According to GW (G0W0@r2SCAN), orthorhombic Pt2PdCaO6 [Cmmm] has a calculated E_gap of 1.46 eV.